Simulation summary

Q: What does r2SCAN+rVV10 give for triclinic CdIBr2 (P-1, triclinic)?
A: The EFG Vzz (Cd) is -2.26 ×10²¹ V/m², the ηQ(Cd) is 0.82, the EFG Vzz (I) is 145 ×10²¹ V/m², the ηQ(I) is 0.02, the magnitude of the I quadrupole coupling constant is 2404 MHz and the maximum iodine nuclear quadrupole resonance (NQR) frequency is 721 MHz.

Task: estimate the r2SCAN result for monoclinic Ga4Ti3Sc2 (P21/c, monoclinic).
Answer: smallest gallium–gallium separation d_min 2.50 Å, shortest Ti–Ga bond length 2.59 Å and shortest Sc–Ga bond length 2.78 Å

Q: What does r2SCAN give for LiBiAs2O7 (C2)?
A: The formation energy from the elements is -1.52 eV per atom.

Task: estimate the HSE06 result for PtAu2In2Bi2 (C2/m).
Answer: computed electronic band gap 0.00 eV